AlWCa2 (#10) by DFT (r2SCAN) => magnetic moment per atom 0.01 μB/atom